First-principles data

reaction [Ca(C2H6O7P2)(H2O)5] + H2O ⇌ [Ca(C2H5O7P2)(H2O)6]⁻ + H⁺ in aqueous solution, ligand, in any protonation state: 1-hydroxyethane-1,1-diphosphonate / r2SCAN-D4/SMD//B3LYP-D4 with 12 explicit outer waters (remark: the same calculation in ωB97M-V/SMD missed its lab check; the method's mean absolute error on like measurements is 2.6 log units) / negative base-10 logarithm of the acid dissociation constant at 25 °C: 3.4
ionization equilibrium [Au(C2O4)(H2O)2]⁺ ⇌ H⁺ + [Au(C2O4)(OH)(H2O)] in aqueous media, ligand, in any protonation state: oxalate / PBE0-D3(BJ)/SMD//B3LYP-D4 with 12 explicit outer waters (remark: the same calculation in ωB97M-V/SMD missed its lab check; the method's mean absolute error on like measurements is 2.2 log units) / negative base-10 logarithm of the acid dissociation constant at 25 °C: -1.7
aqueous-phase deprotonation step [Zn(C2H6O7P2)(H2O)4] → [Zn(C2H5O7P2)(H2O)4]⁻ + H⁺, ligand, in any protonation state: 1-hydroxyethane-1,1-diphosphonate / LC-ωPBE-D3(BJ)/SMD//B3LYP-D4 with no outer waters and a literature proton hydration energy (remark: the same calculation in ωB97M-V/SMD missed its lab check; the method's mean absolute error on like measurements is 4.1 log units) / negative base-10 logarithm of the acid dissociation constant at 25 °C: 7.3
the aqueous equilibrium [Au(NO3)(H2O)3]²⁺ ⇌ [Au(NO3)(OH)(H2O)2]⁺ + H⁺, ligand, in any protonation state: nitrate / ωB97M-V/C-PCM//B3LYP-D4 with no outer waters and a literature proton hydration energy (remark: the same calculation in ωB97M-V/SMD missed its lab check) / negative base-10 logarithm of the acid dissociation constant at 25 °C: -25.5